Simulation summary

(CH3)3CNH2* → (CH3)3CNH* + H* on Mo(321) by optB88-vdW//rev-vdW-DF2 (remark: not checked against measurements) → ΔrE for separately adsorbed species -1.23 eV
splitting of adsorbed RuF into ruthenium and fluorine adatoms on the (0001) face of ruthenium already covered with 11.8 oxygen atoms per square nanometer, simulation cell of 1.02 nm² in the surface plane by RPBE//rev-vdW-DF2 (remark: this method puts whole depositions too far uphill; the products may have a lower form, or attract) → ΔrE for separately adsorbed species 1.33 eV